Simulation summary

Within TPSS, MgZnO2 (space group P4/mmm) is found to have a m_e* of 0.26 m0.
SnPtS4 (space group P3m1, #156) (+1.6% (0001) biaxial strain) was studied in DFT (LDA), where its m_e* equals 0.53 m0.